r2SCAN meta-GGA run on Hf₄CoZn₃ (space group P4/mmm) finished: 400–700 nm absorption cross section per volume of a sphere in water in the small-particle limit = 13 μm²/μm³, 700–1350 nm absorption cross section per volume of a sphere in water in the small-particle limit = 4.1 μm²/μm³
r2SCAN meta-GGA run on Ti₄SiAsN₂ (space group P-6m2) finished: 400–700 nm absorption cross section per volume of a sphere in water in the small-particle limit = 15 μm²/μm³, 700–1350 nm absorption cross section per volume of a sphere in water in the small-particle limit = 5.0 μm²/μm³
r2SCAN meta-GGA run on RhIrB (space group P21/m) finished: 400–700 nm absorption cross section per volume of a sphere in water in the small-particle limit = 15 μm²/μm³, 700–1350 nm absorption cross section per volume of a sphere in water in the small-particle limit = 3.9 μm²/μm³
r2SCAN meta-GGA run on Hf₂Ni₂Pt (space group P4/mbm) finished: 400–700 nm absorption cross section per volume of a sphere in water in the small-particle limit = 15 μm²/μm³, 700–1350 nm absorption cross section per volume of a sphere in water in the small-particle limit = 5.5 μm²/μm³